* Tl2Pb2BeO4 (C2): r²SCAN computed Eg^dir 2.18 eV
* BiCuHgS₃ (R3m): r2SCAN+rVV10 ΔHf -0.3 eV/atom
* Zn₃F₇ (Cmmm): r2SCAN+rVV10 average volume per atom 13 Å^3/atom
* KAu₃S₂ (P3̄m1): r²SCAN ρ 7.10 g cm⁻³, energy relative to competing phases 16 meV atom⁻¹, cohesive energy of the solid 3.33 eV/atom
* NaTlO (R3̄m): r²SCAN ion-clamped dielectric constant 5.89
* Lu₃Si₃B₂H (P6̄2m): r²SCAN ΔHf -0.6 eV/atom
* Sr₂HfSnO₆ (R3̄): DD-r2SCANH with spin-orbit coupling excess of the smallest direct bandgap over the fundamental bandgap at the DD-r2SCANH level 0.09 eV
* NaMo2S4 (C2/m): GGA-PBEsol ΔHf -1.0 eV/atom
* SrTl3 (P63/mmc): r²SCAN solar absorptance of a flat surface 23 %, −Re(ε)/Im(ε) at a wavelength of 532 nm 1.41, reflectance R at λ = 532 nm 75 %, light transmittance τv of a layer of thickness 10 nm under daylight illumination 28 %, polarization contrast in reflectance at 532 nm 8 points, second-highest principal plasma energy divided by the highest 0.88
* Ga2O3 (P21): HSE computed band gap 4.1 eV; vs expt.: Ga2O3 (monoclinic, C2/m): band gap 4.9 eV
* SmTaO4 (P21/c): GGA-PBEsol f-electron excitation energy to the unoccupied bands in the Hubbard-I approximation 7.3 eV
* Li₂Be₃Si (P6₃/mmc): GGA-PBEsol electrical resistivity due to phonon scattering at 300 K along the least resistive direction 10.72 micro-ohm cm, ρ_max/ρ_min over crystal directions 1.60, phonon-limited electrical resistivity at 77 K from the Ziman formula 0.52 micro-ohm cm, phonon-limited (1/ρ)(dρ/dT) at T = 300 K 0.511 % per K, electron momentum relaxation time at 300 K (Drude model) 44.8 fs, plasma frequency (PBEsol) 2.77 eV
* RbSnF₃ (Pmmn): r²SCAN ΔHf -2.7 eV/atom
* Cs₃AlGe₂O₇ (C2/c): r2SCAN+rVV10 ΔHf -2.3 eV/atom
* TlLu(SO₄)₂ (R3̄), gap: HSE06, wavelength: 589, thickness: 500: HSE06, changed by as much as spin-orbit coupling changes PBE's computed band-gap energy (incl. SOC) 6.14 eV
* NaFeB₄ (Pbam): a learned potential, at 300 K with vibrations, on a structure that the potential relaxed and DFT didn't volume at 300 K from a machine-learned potential including vibrational effects 9.01 Å^3/atom
* RbVTeO₆ (P1): r²SCAN ρ 4.77 g cm⁻³, energy relative to competing phases 17 meV atom⁻¹, cohesive energy of the solid 4.61 eV/atom
* 2H-NbS₂ (P6₃/mmc): GGA-PBEsol average volume per atom 18 Å^3/atom
* La₃CuSnS₇ (P6₃): r²SCAN hydrostatic piezoelectric strain constant 16.0 pC/N, algebraically smallest principal piezoelectric strain constant under a polar-axis field -25.0 pC/N, max. piezoelectric shear coefficient d_shear 70.9 pC/N, max. thickness-shear k² 22.8 %
* Li₂TlCu₂Te₃ (P4̄m2), spin-unpolarized: r²SCAN ρ 6.29 g cm⁻³, cohesive energy of the solid 2.97 eV/atom, DOS at the Fermi level 0.393 per eV per atom
* Y2ScMg4Ir3 (P4/mbm): r²SCAN average volume per atom 21 Å^3/atom
* Cu₄ZrTe₄ (P4̄3m): r2SCAN+rVV10 magnetic moment 0.0 μB/atom
* beta-NaGaO₂: r²SCAN ρ 3.95 g cm⁻³, energy relative to competing phases -118 meV atom⁻¹, cohesive energy of the solid 4.46 eV/atom; vs expt.: density 3.91 g/cm³ (β-NaFeO2 type)
* LuYRh₂ (P4/mmm): r²SCAN ΔHf -0.9 eV/atom
* Sr₃O₂(O₂) (Imm2): r²SCAN ρ 4.67 g cm⁻³, energy relative to competing phases 49 meV atom⁻¹
* KAcPo₂ (P3̄m1), element: K: r2SCAN+rVV10, harmonic lowest zone-center optical phonon frequency (dispersion-corrected r2SCAN, negative if imaginary) 63 1/cm, r2SCAN maximum zone-center phonon frequency without the nonanalytic correction 134 1/cm, r2SCAN minimum phonon frequency ω_min over cell-doubling modes (< 0 if imaginary) 19 1/cm, phonon ω_min (r2SCAN, negative if imaginary, else 0) 0 1/cm, highest r2SCAN phonon frequency 145 1/cm, mean vibrational frequency from the r²SCAN functional 75 1/cm
* tetradymite-type Bi₂Te₂Se (R3̄m): rVV10 average volume per atom 34 Å^3/atom
* TlMoO₂F₃ (P2₁): r²SCAN average volume per atom 16 Å^3/atom
* BaSn (Cmcm): phonons alone in r2SCAN, at 300 K electron mean free path λ at 300 K (r2SCAN) 13.2 nm
* LiAg₂VO₄ (I4̄2m): r²SCAN average volume per atom 13 Å^3/atom
* AlNbO4 (P2/c): r²SCAN (remark: without LO-TO splitting) ω_max(Γ) 848 1/cm
* Na2PbSnF6 (R3): r²SCAN ΔHf -2.7 eV/atom